Calculations on Ti6NiBi2 in P-62m with r²SCAN yield a ΔE_f of -0.25 eV per atom. Calculations on Ta2Ru3Sn2 in R3m with r²SCAN yield a maximum phonon wavenumber of 279 1/cm, a highest LO phonon frequency at Γ of 279 1/cm, a centroid of the phonon DOS of 168 1/cm, a Debye temperature from the first moment of the phonon density of states of 322 K, a maximum phonon gap of 0 1/cm and a ZPE of 31.2 meV atom⁻¹.